Simulation summary

| Compound | Symmetry | Functional | Surface energy [J/m²] |
|---|---|---|---|
| LiNdTiO4 (1 0 3) | P4/nmm | r2SCAN | 1.04 |